Calculated properties

Compound; Case; Method; Remark; Vertical distance from cation layer 1 to cation layer 2, counted from the face where the vacuum level is higher [Å]; Vertical distance from cation layer 2 to cation layer 3, counted from the face where the vacuum level is higher [Å]; Vertical distance from cation layer 3 to cation layer 4, counted from the face where the vacuum level is higher [Å]; Vertical distance from cation layer 4 to cation layer 5, counted from the face where the vacuum level is higher [Å]
m-Hf0.5Zr0.5O2 (-111) slab in vacuum (P21/c, 5 cation layers); Hf and Zr on alternating planes, each surface covered with 3 NH3 per 44 Å² cell; r2SCAN+rVV10; "not checked against measurements; sensitive to the arrangement of H"; 3.156; 3.161; 3.160; 3.157